Calculated properties

- TaWMo₄P₆ (Pmm2, No. 25), neutral vacancy on the P sublattice (V_P) (site 3 of 4), 24-atom supercell: DFT-PBEsol mean outward shift of the defect site's first shell of neighbours 0.000 Å, largest shift of a host atom 0.083 Å
- ordered Ga₀.₅Al₁.₅O₃ (R3, No. 146), neutral vacancy on the O sublattice (V_O) (site 1 of 2), 40-atom supercell: DFT-PBEsol mean outward shift of the defect site's first shell of neighbours -0.032 Å, largest shift of a host atom 0.150 Å
- IrO2 (P42/mnm), neutral O vacancy, 24-atom cell: DFT-PBEsol mean outward shift of the defect site's first shell of neighbours -0.133 Å, largest shift of a host atom 0.209 Å
- InGaSSe (P-6m2), neutral S vacancy, 32-atom cell: r2SCAN+D3(BJ) mean outward shift of the defect site's first shell of neighbours -0.231 Å, largest shift of a host atom 0.232 Å